Simulation summary

amorphous In-Ga-Zn oxide (In:Ga:Zn = 2:1:3), random atom, defect-free / HSE06 ΔSCF on r2SCAN geometries (remark: not checked against measurements; a learned potential made the glass) / mean Zn 2p core-level binding-energy shift over 14 sites (relative to the Zn mean in the defect-free film) 0.11 eV / Zn 2p chemical shift with respect to the average Zn 2p binding energy in the defect-free film, lowest of 14 sites -0.32 eV / Zn 2p core-level binding energy shift relative to the Zn average in the defect-free film (maximum over 14 sites) 0.90 eV / 1σ width of the Zn 2p core-level shift (CLS) distribution for 14 sites 0.30 eV / mean Zn 2p core-level binding-energy shift over the 11 sites bonded to 4 O (relative to the Zn mean in the defect-free film) 0.17 eV / mean Zn 2p core-level binding-energy shift over the 3 sites bonded to 5 O (relative to the Zn mean in the defect-free film) -0.11 eV
Ru interstitial in a-CaMgSi2O6, q = 0, mean over supercells / r²SCAN (remark: a learned potential made the glass) / QTAIM charge of Ru at the transition state of migration -0.02 e / M_tot (migration transition state) 1 μ_B / minimum Ru–neighbour separation at the saddle point of the migration path 2.06 Å / transition-state strain energy of the glass matrix for migration 2.18 eV
Ti(NMe2)4 adsorbed on bare θ-TaN(0001), ending in Ta, not dissociated, surface concentration 1.12E14 cm-2 / rev-vdW-DF2 (remark: the same calculation in r2SCAN+rVV10 missed its lab check; the surface is metastable, as it has a lower form; at best metastable, as a reacted form is lower in r2SCAN+rVV10) / binding energy to the surface (negative if bound) -3.28 eV
fluorinated (111) facet of bixbyite Y2O3 carrying 3.1 F per square nanometre, reaction YI* + F* + SiI4(g) → YI2* + SiFI3(g) at a top Y atom (originally bonded to 3 O and 3 F), lateral cell area of 1.94 nm² / HSE06-D3(BJ)//r2SCAN+rVV10 (remark: not checked against measurements; a state may be metastable) / reaction energy ΔE for taking up the ligand -0.44 eV
amorphous In-Zn oxide (In:Zn = 1:5), Zn atom (bonded to 4 O; to 5 O without the defect; 4.00 Å from the defect) at an O vacancy holding two H (charge 0; as two H on metals; the missing O was bonded to 4 Zn; nearest metals Zn at 1.7 Å, Zn at 2.0 Å, Zn at 2.1 Å, Zn at 2.6 Å and In at 3.1 Å) / LAK on r2SCAN geometries (remark: such values missed their lab check; a learned potential made the glass) / ⁶⁷Zn quadrupole coupling C_Q (eQV_zz/h) -10.3 MHz
tantalum aluminum carbide (Ta2AlC) (space group #194), boron trapped by the carbon vacancy, B in 6-fold Ta coordination / RPBE on rescaled r2SCAN geometries (remark: not checked against measurements; the lowest interstitial has a host atom off its site, which may take a high barrier to reach; in the undisturbed crystal it would dissolve less, bind to vacancies more strongly and perhaps move faster) / binding energy Eb between the vacancy and the B interstitial (zero-point vibrations omitted, positive if binding is favourable) 2.88 eV / vacancy trap binding energy for the boron interstitial (attraction positive, r2SCAN ZPVE included) 2.87 eV
α-cristobalite SiO2(101) surface with 4.9 single silanol groups per nm², band of the O-H stretch of weakly hydrogen-bonded OH bonded to Si (the higher in wavenumber of 2 such; 2 modes per cell) at the reacting site before the step Hf-O-H* + HfCl4 → Hf-O-HfCl3* + HCl (earlier: HfCl4 binds at O-H and loses Cl as HCl, then H2O replaces the grafted group's Cl with OH, releasing HCl (three times)), lateral cell size 1.6 nm² / rev-vdW-DF2 (remark: not checked against measurements) / IR intensity per cell from the dynamic dipole normal to the surface 16 km/mol
gallium nitride, (Fe_Ga–P_N) defect complex, charge 0, spin 5/2, about C3v symmetry, nucleus: Ga with 4 N at 1.93 to 1.96 Å, 2.94 Å from the atom with the most spin, mean of 3 alike / DD-PBE0 on HSE06 geometries / ⁶⁹Ga quadrupolar coupling constant CQ -6.67 MHz / integrated spin magnetization in the atom's Voronoi volume 0.008 electrons
hexagonal La2O3 (space group P-3m1), C on O's site, net spin 1 μB at charge +5 and 0 μB at charge +4, in a metastable form at charge +5 / HISS (remark: it has rearranged away from the named sites; one charge is never the lowest (negative U); an unsure charge correction; the host also self-traps holes; such barriers missed their lab check, and real ones can be far lower) / hole capture barrier Eb (classical, CCD, initial charge state q = +4) 0.05 eV / Marcus hole-capture barrier, q = +4 0.06 eV
atomistic model 2 of the all-amorphous SiO2-on-InGaZnO4 stack, O vacancy with added F (charge +1; 3.5 Å into the amorphous InGaZnO4 from the interface; nearest its centre are F at 0.0 Å, Ga at 2.1 Å and Zn at 2.1 Å) in a stack / PBEsol on HSE06 geometries (remark: atoms' shifts narrowly missed their lab check; one small model of the interface) / initial-state Ga 2p binding energy shift due to the defect, for a single atom 2.1 Å from the defect centre 0.59 eV / initial-state Zn 2p binding energy shift due to the defect, for a single atom 2.1 Å from the defect centre 0.66 eV / initial-state In 3d binding energy shift due to the defect, for a single atom 2.2 Å from the defect centre 0.61 eV / defect-induced chemical shift of the oxygen 1s binding energy (initial state, one atom, lower-valued of 2 environments at 2.9 Å from the defect centre) 0.31 eV / defect-induced O 1s XPS binding energy shift in the initial-state approximation for the one atom of the higher-valued of 2 types located 2.9 Å from the center of the defect 0.47 eV / defect-induced chemical shift of the oxygen 1s binding energy (initial state, one atom, lower-valued of 2 environments at 3.0 Å from the defect centre) 0.30 eV
gas-phase dissociative ionization e⁻ + GaCl2(iPr-amd) → GaCl2 + iPr-amd⁺ (rearranged) + 2 e⁻, iPr-amd: N,N'-diisopropylacetamidinato / B2GP-PLYP-D3(BJ)//ωB97X-D3(BJ) (remark: not checked against measurements) / 0 K thermochemical threshold energy 9.90 eV
amorphous In-Ga-Zn oxide (In:Ga:Zn = 1:1:2), O atom (bonded to 1 In and 3 Zn; 3.36 Å from the defect) at interstitial H (charge +1; as a hydroxyl; nearest metals Zn at 2.4 Å, Zn at 2.4 Å, Zn at 2.5 Å, In at 2.7 Å and Zn at 2.8 Å) / r²SCAN (remark: such values missed their lab check; a learned potential made the glass; includes a lasting rearrangement of the glass) / nuclear quadrupole coupling constant C_Q of ¹⁷O -2.08 MHz / η (EFG) 0.66
amorphous gallium-zinc oxide (1:1 Ga:Zn), Ga atom (bonded to 4 O; 3.19 Å from the defect) at an O vacancy (charge +2; the missing O was bonded to 2 Ga and 1 Zn; nearest metals Ga at 2.0 Å, Ga at 2.1 Å, Zn at 2.1 Å, Ga at 2.2 Å and Ga at 3.2 Å) / LAK on r2SCAN geometries (remark: such values missed their lab check; a learned potential made the glass; includes a lasting rearrangement of the glass) / gallium-71 quadrupolar coupling C_Q 20.4 MHz
ferroelectric orthorhombic hafnium oxide, (La_Hf–Zr_Hf) defect complex, charge 0, spin 1/2, about C1 symmetry, nucleus: Zr with 7 O at 1.98 to 2.31 Å, part of the defect, 3.69 Å from the atom with the most spin / r2SCAN on HSE06 geometries (remark: a lower, rearranged state exists; the electron may be partly the host's own) / quadrupolar coupling constant of ⁹¹Zr 29.6 MHz / integrated spin magnetization in the atom's Voronoi volume 0.000 electrons
titanium disilicide (space group #63), Mg_Si defect, most stable of the symmetry-inequivalent sites / r²SCAN (remark: not checked against measurements) / heat of solution of magnesium (references: bulk Mg and bulk Si) 0.73 eV
gaseous Zn(CH2SiMe3)Cl, name: chloro(trimethylsilylmethyl)zinc / G0W0@ωB97X-D3(BJ)//ωB97X-D3(BJ) (remark: not checked against measurements) / EB of occupied level 14 (numbered from the HOMO, degenerate levels grouped) 21.5 eV / EB of occupied level 15 (numbered from the HOMO, degenerate levels grouped) 22.2 eV / EB of occupied level 16 (numbered from the HOMO, degenerate levels grouped) 23.2 eV / EB of occupied level 17 (numbered from the HOMO, degenerate levels grouped) 24.1 eV